crystal; symmetry; system; theory; unit cell dimension a [Å]; cell length b [Å]; c lattice constant [Å]; density ρ [g/cm^3]; average nearest-neighbor distance [Å]; distance from germanium to the closest atom in its first coordination shell [Å]
ordered GeS0.5Te0.5; Pm; +1% equibiaxial strain in (001); PBEsol; 4.217; 4.003; 5.821; 5.170; 2.560; 2.424